1. monoclinic Ag2In2SSe3 (space group C2): MACE-MPA-0 (machine-learned potential) (remark: without LO-TO splitting) highest Γ-point phonon frequency 280 cm^-1
2. hexagonal WReS2Se2 (space group P-6m2): DFT (LDA) atomic volume 18.4 Å³/atom
3. trigonal Ga3As2Sb (space group P3m1): DFT-PBEsol atomic volume 24.6 Å³/atom
4. NiAs-type BaO (space group P63/mmc), -2.4% uniaxial strain along [1-100], other dimensions held: SevenNet-l3i5+D3(BJ) (machine-learned potential) E_strain 4.475 meV atom⁻¹, tension-positive uniaxial stress -2.886 GPa
5. monoclinic BaMg2Al2 (space group Cm): DFT-PBEsol (remark: doubtful: it includes the strain energy of another functional's geometry) ΔEf -0.09 eV atom⁻¹
6. orthorhombic K3MnNiO4 (space group Cmcm): PBE+U magnetic moment 0.44 μB per atom
7. monoclinic ordered Mg0.2Cd0.8O (space group Cm), at a pressure of 2.5 GPa: AM05 atomic volume 15.2 Å³/atom
8. hexagonal ordered Ta0.5Nb0.5Co2 (space group P-6m2): DFT-PBE magnetic moment 0.31 μB per atom
9. Al4TeSeS2 (space group P3m1): PBE+D3(BJ) lattice constant a 3.725 Å, unit-cell parameter c 16.14 Å, mass per unit volume 3.242 g/cc, average nearest-neighbour interatomic distance 2.439 Å, shortest bond length from Al to its first coordination sphere 2.362 Å, maximum distance from Al to its first-shell neighbors 2.595 Å
10. orthorhombic ordered Sn0.125Si0.375Ge0.5 (space group Amm2), biaxial ε∥ = +2.4%, (001) plane: GFN1-xTB (tight binding) E_strain 8.212 meV atom⁻¹, avg. in-plane stress (+ = tension) 2.213 GPa
11. monoclinic ordered In0.75Al0.25N (space group Pm), biaxial ε∥ = +0.75%, (100) plane: DFT-r2SCAN lattice constant a 5.527 Å, b-axis length 3.445 Å, unit-cell parameter c 6.016 Å, mass per unit volume 6.196 g/cc, average nearest-neighbour interatomic distance 2.027 Å, shortest bond length from N to its first coordination sphere 1.886 Å
12. zinc-blende aluminum nitride, at a pressure of 3 GPa: GW (G₀W₀@PBEsol) calculated E_gap 4.77 eV [observed: AlN (zincblende, F-43m) at ambient pressure: band gap 5.4 eV (298 K)]
13. trigonal Co3Al (space group P-3m1): DFT-r2SCAN (remark: not the ground state) DOS near EF (about ±0.2 eV) 0.576 states/eV per atom, mean Fermi velocity ⟨vF⟩ 3.604 10⁵ m/s, electron spin polarization in an energy window around EF -49.30 %, maximum atom-resolved spin moment 1.998 μ_B
14. trigonal Ti3Mo2CrN6 (space group P3m1), same cell size and shape as Hf3Mo2CrN6: DFT-r2SCAN DOS near EF (about ±0.4 eV) 0.417 states/eV per atom, electron spin polarization in an energy window around EF -2.77 %, maximum atom-resolved spin moment 2.257 μ_B
15. ordered In0.5Ga0.5Se, ultrathin sheet: DFT-PBE (remark: doubtful) ionization potential (IP) 5.98 eV
16. cubic perovskite calcium hafnate (space group Pm-3m): DFT-r2SCAN (remark: doubtful) hole effective mass (harmonic mean over directions) 1.260 mₑ